compound; symmetry; system; functional; density of states within about 0.2 eV of the Fermi energy [states/eV per atom]
tetragonal IrNi2Si6; No. 139; at 4.5 GPa; RPBE; 0.176